* BaRu2S4O2 [C2, #5], on the lattice of CaRu2S4O2: DFT (PBEsol) nearest-neighbor distance averaged over all atoms 2.126 angstrom, mean bond length between the Ba site and its 2 nearest neighbours 2.384 angstrom
* tetradymite-type Sb2SeTe2 [R-3m, #166], +4.5% shear strain between [1-100] and [0001]: r2SCAN+D3(BJ) nearest-neighbor distance averaged over all atoms 2.977 angstrom, shortest bond length from Sb to its first coordination sphere 2.971 angstrom, maximum first-shell Sb–neighbour separation r_max 3.009 angstrom
* VCrO2 [R-3m, #166], on the lattice of VMoO2: DFT (PBEsol) nearest-neighbor distance averaged over all atoms 2.011 angstrom, mean bond length between the Cr site and its 2 nearest neighbours 2.017 angstrom
* KAg2 [Imma, #74], on the lattice of KIn2: r2SCAN meta-GGA nearest-neighbor distance averaged over all atoms 3.111 angstrom, mean bond length between the Ag site and its 4 nearest neighbours 2.998 angstrom
* ZrOHI [R-3m, #166], on the lattice of ThOHI: r2SCAN+D3(BJ) nearest-neighbor distance averaged over all atoms 2.307 angstrom, mean bond length between the Zr site and its 7 nearest neighbours 2.308 angstrom
* InAuSb2 [P-4m2, #115], on the lattice of InGaSb2: r2SCAN meta-GGA nearest-neighbor distance averaged over all atoms 2.725 angstrom, mean bond length between the Au site and its 4 nearest neighbours 2.671 angstrom
* Ga3P2As [I-4m2, #119], on the lattice of Al3P2As: r2SCAN meta-GGA nearest-neighbor distance averaged over all atoms 2.389 angstrom, mean bond length between the Ga site and its 4 nearest neighbours 2.399 angstrom
* V3Mo2 [R-3m], -2.25% uniaxial strain along [0001], other dimensions held: r2SCAN meta-GGA nearest-neighbor distance averaged over all atoms 2.590 angstrom, shortest bond length from Mo to its first coordination sphere 2.585 angstrom, maximum first-shell Mo–neighbour separation r_max 2.649 angstrom
* Cu2TiP2 [P-3m1, #164], on the lattice of Cu2HfP2: r2SCAN meta-GGA nearest-neighbor distance averaged over all atoms 2.378 angstrom, mean bond length between the Ti site and its 6 nearest neighbours 2.623 angstrom
* CuBC4N4 (copper(I) tetracyanoborate) [P-43m, #215], -4.5% uniaxial strain along [001], other dimensions held: r2SCAN meta-GGA nearest-neighbor distance averaged over all atoms 1.263 angstrom, shortest bond length from B to its first coordination sphere 1.563 angstrom, maximum first-shell B–neighbour separation r_max 1.563 angstrom
* EuCu2Sn2 [C2/m], on the lattice of CaCu2Sn2: DFT (PBEsol) nearest-neighbor distance averaged over all atoms 2.666 angstrom, mean bond length between the Eu site and its 16 nearest neighbours 3.419 angstrom
* ordered Hf0.5Zr0.5WGe [I4mm, #107], on the lattice of HfZrV2Ge2: r2SCAN meta-GGA nearest-neighbor distance averaged over all atoms 2.672 angstrom, mean bond length between the W site and its 8 nearest neighbours 2.661 angstrom